Calculated properties

r2SCAN+rVV10 predicts that Rb2Cs2OCl2 (I4/mmm, tetragonal) has a chlorine 3p occupation number per atom of 5.8 and an occupied Cl 3p band center relative to the valence band maximum of -4.15 eV.
r2SCAN+U gives MnV(PO4)2 (P1) a manganese 3d occupation number per atom of 5.0, an occupied Mn 3d band center relative to the valence band maximum of -3.52 eV, a vanadium 3d occupation number per atom of 3.0, an occupied V 3d band center relative to the valence band maximum of -3.77 eV, a phosphorus 3p occupation number per atom of 1.0 and an occupied P 3p band center relative to the valence band maximum of -6.82 eV.
DFT (r2SCAN) gives Ga3InPd4Ba2 (P-4m2, tetragonal) a barium 5p occupation number per atom of 5.9, a mean energy of the filled barium 5p states measured from the Fermi level of -13.44 eV, a palladium 4d occupation number per atom of 9.4, a mean energy of the filled palladium 4d states measured from the Fermi level of -3.12 eV, an indium 5s occupation number per atom of 1.3 and a mean energy of the filled indium 5s states measured from the Fermi level of -5.42 eV.
DFT (r2SCAN) predicts that VLaON2 (P1, triclinic) has an oxygen 2p occupation number per atom of 4.8, an occupied O 2p band center relative to the valence band maximum of -3.23 eV, a nitrogen 2p occupation number per atom of 3.9 and an occupied N 2p band center relative to the valence band maximum of -2.60 eV.
DFT (r2SCAN) gives Pd6UNa (P4/mmm, tetragonal) a uranium 6d occupation number per atom of 2.8, a mean energy of the filled uranium 6d states measured from the Fermi level of -3.44 eV, a uranium 5f occupation number per atom of 2.8, a mean energy of the filled uranium 5f states measured from the Fermi level of -1.21 eV, a palladium 4d occupation number per atom of 9.3 and a mean energy of the filled palladium 4d states measured from the Fermi level of -2.66 eV.
DFT (r2SCAN) predicts that Sr3AgAu3 (C2/m) has a silver 4d occupation number per atom of 9.9, a mean energy of the filled silver 4d states measured from the Fermi level of -4.97 eV, a gold 5d occupation number per atom of 9.9 and a mean energy of the filled gold 5d states measured from the Fermi level of -4.63 eV.
r2SCAN+U gives PuPb2NaBr8 (P-1, triclinic) a lead 6s occupation number per atom of 2.0, an occupied Pb 6s band center relative to the valence band maximum of -6.70 eV, a lead 6p occupation number per atom of 1.3, a plutonium 6d occupation number per atom of 1.8, a plutonium 5f occupation number per atom of 5.2 and an occupied Pu 5f band center relative to the valence band maximum of -0.57 eV.
DFT (r2SCAN) gives La2NiRh3Sb4 (P-4m2) a rhodium 4d occupation number per atom of 8.5, a mean energy of the filled rhodium 4d states measured from the Fermi level of -2.67 eV, an antimony 5s occupation number per atom of 1.5, a mean energy of the filled antimony 5s states measured from the Fermi level of -10.13 eV, an antimony 5p occupation number per atom of 3.3 and a mean energy of the filled antimony 5p states measured from the Fermi level of -3.76 eV.
DFT (r2SCAN) gives NpMgPb2O8 (Cmmm, orthorhombic) a neptunium 5f occupation number per atom of 3.6, an occupied Np 5f band center relative to the valence band maximum of -1.63 eV, an oxygen 2p occupation number per atom of 4.8 and an occupied O 2p band center relative to the valence band maximum of -2.45 eV.
r2SCAN+rVV10 gives C12H16CuN4O4 (P21/c) a carbon 2p occupation number per atom of 2.7, an occupied C 2p band center relative to the valence band maximum of -6.14 eV, an oxygen 2p occupation number per atom of 4.7 and an occupied O 2p band center relative to the valence band maximum of -4.43 eV.
DFT (r2SCAN) gives AuLaGe (P-6m2, hexagonal) a lanthanum 5d occupation number per atom of 2.0, a mean energy of the filled lanthanum 5d states measured from the Fermi level of -2.47 eV, a lanthanum 4f occupation number per atom of 0.2, a mean energy of the filled lanthanum 4f states measured from the Fermi level of -1.78 eV, a gold 5d occupation number per atom of 9.5 and a mean energy of the filled gold 5d states measured from the Fermi level of -5.16 eV.
DFT (r2SCAN) predicts that Rh6La2B (Fm-3m, cubic) has a boron 2p occupation number per atom of 2.3 and a mean energy of the filled boron 2p states measured from the Fermi level of -4.30 eV.
DFT (r2SCAN) predicts that MoPr2Te4O14 (P-1, triclinic) has a praseodymium 5d occupation number per atom of 1.1, an occupied Pr 5d band center relative to the valence band maximum of -3.07 eV, a molybdenum 4d occupation number per atom of 3.4, an occupied Mo 4d band center relative to the valence band maximum of -4.00 eV, a tellurium 5s occupation number per atom of 1.4 and an occupied Te 5s band center relative to the valence band maximum of -8.06 eV.
DFT (r2SCAN) gives PdPbP2O7 (Pnma, orthorhombic) a phosphorus 3p occupation number per atom of 1.1, an occupied P 3p band center relative to the valence band maximum of -7.33 eV, an oxygen 2p occupation number per atom of 5.0 and an occupied O 2p band center relative to the valence band maximum of -5.05 eV.
DFT (r2SCAN) predicts that Ir4LaBaGe4 (P4/mmm, tetragonal) has a barium 5p occupation number per atom of 6.0, a mean energy of the filled barium 5p states measured from the Fermi level of -13.63 eV, a lanthanum 5d occupation number per atom of 2.1, a mean energy of the filled lanthanum 5d states measured from the Fermi level of -3.32 eV, a lanthanum 4f occupation number per atom of 0.2 and a mean energy of the filled lanthanum 4f states measured from the Fermi level of -2.48 eV.
DFT (r2SCAN) gives GaMnSc (Imma, orthorhombic) a scandium 3d occupation number per atom of 1.9, a mean energy of the filled scandium 3d states measured from the Fermi level of -1.47 eV, a manganese 3d occupation number per atom of 5.6, a mean energy of the filled manganese 3d states measured from the Fermi level of -2.93 eV, a gallium 4s occupation number per atom of 1.2 and a mean energy of the filled gallium 4s states measured from the Fermi level of -6.84 eV.